First-principles data

- ordered In0.75Ga0.25Sb (I-42m): r2SCAN+rVV10 net magnetization 0.0 Bohr magnetons per atom
- Fe1 Li3 N2 (P-4m2): DFT (r2SCAN) incompressibility 106 GPa
- Nb1 O6 Sr2 V1 (I41/amd): DFT (r2SCAN) calculated E_g^dir 0.53 eV, calculated band gap including spin-orbit coupling 0.47 eV
- As2 Cu3 (R32): r2SCAN+rVV10 volume per atom 16 Å³ per atom
- Ti4Mn5NiGe2 (Amm2): DFT (r2SCAN) ρ_calc 6.55 g/cc, decomposition energy (negative if stable) 47 meV/atom, cohesive energy 4.30 eV per atom, density of states at the Fermi level 0.37 per eV per atom
- Mg1 Sr1 Te2 (P-3m1): hybrid DFT (HSE06) calculated bandgap energy 2.1 eV
- ordered Ba0.5Sr0.5AuAs (Pnnm), start: HSE06: G₀W₀@HSE06 with spin-orbit coupling energy margin of the topological classification (G0W0) 0.73 eV, E_inv (G0W0, negative for inverted bands) -0.81 eV, persistent inversion energy in the single-shot GW approximation -0.73 eV
- Ag1 F2 (Cmce): HSE06 fit to orders, Monte Carlo (remark: classical, and 282 K with the quantum factor) Néel temperature from HSE06 energy mapping 94 K; vs measured: Ag1 F2 (α, Pbca): Néel temperature 163 K (canted antiferromagnet)
- Ni1 O5 Sn2 (P21/m): r2SCAN+U+rVV10 ΔH_f -1.7 eV per atom
- Sr10Ni5O19 (C2/m): DFT (r2SCAN) calculated bandgap energy 0.0 eV
- Cd1 Na4 O3 (Cc): r2SCAN+rVV10 ρ_calc 3.36 g/cc, decomposition energy (negative if stable) 39 meV/atom, cohesive energy 3.15 eV per atom
- Lu2 Mo1 O5 (Pnma): DFT (r2SCAN) net magnetization 0.0 Bohr magnetons per atom
- Cu3 Ir1 O5 (P21): DFT (r2SCAN) ρ_calc 8.35 g/cc, decomposition energy (negative if stable) 51 meV/atom, cohesive energy 4.45 eV per atom, density of states at the Fermi level 0.19 per eV per atom
- F2 N1 Re1 Se1 Y1 (P1): r2SCAN+rVV10 calculated E_g^dir 0.85 eV
- O5 P1 Sb1 (C2/c): derived from diffusion Monte Carlo on cohesion (with LDA's fixed nodes) and from the RPA on formation and cohesion (on r2SCAN's orbitals) amount by which the random phase approximation underestimates the cohesive energy 0.28 eV per atom
- ScMgNi5 (P3m1): DFT (r2SCAN) (remark: the magnetic order is undecided) max. atomic moment 0.50 μ_B, μ_0M 0.15 T, abs(P(E_F)) 28 %, ferromagnetic stabilization energy relative to the lowest competing magnetic order -1 meV per magnetic atom